First-principles data

We ran rev-vdW-DF2 on interstitial fluorine just below the Al/Sc-terminated (111) surface of Al3Sc (fluorine overlayer of 10.3 atoms/nm² (9 per cell), most loosely bound atom at its most stable interstitial site 2.15–4.3 Å deep, others left adsorbed) and found that its F local vibrational mode (LVM) frequency, lowest of three, host frozen is 259 cm-1, its F vib. freq. (fixed host, 2nd highest of 3 modes) is 266 cm-1 and its highest of the three vibrational frequencies of F (host atoms fixed) is 277 cm-1.

We ran r²SCAN on an additional F atom in a-TaN (most stable site in one supercell, with Ta atoms at 2.11, 2.12 and 2.49 Å) (remark: a learned potential made the glass) and found that its ν_min of the three F modes (host fixed) is 244 cm-1, its intermediate of the three vibrational eigenfrequencies of the F atom in a static host is 286 cm-1 and its highest of the three F vibrational frequencies with host atoms fixed is 468 cm-1.

We ran rev-vdW-DF2 on atomic F on the stepped Mo(321) surface (most favorable site of the most weakly adsorbed atom at a surface coverage of 5.4 F atoms per nm² (3 per supercell), the rest left on the surface) and found that its F local vibrational mode (LVM) frequency, lowest of three, host frozen is 118 cm-1, its F vib. freq. (fixed host, 2nd highest of 3 modes) is 325 cm-1 and its highest of the three vibrational frequencies of F (host atoms fixed) is 453 cm-1.

We ran rev-vdW-DF2 on atomic F on the Ru(0001) surface (1.7 F atoms/nm², most stable site) and found that its F local vibrational mode (LVM) frequency, lowest of three, host frozen is 83 cm-1, its F vib. freq. (fixed host, 2nd highest of 3 modes) is 99 cm-1 and its highest of the three vibrational frequencies of F (host atoms fixed) is 340 cm-1.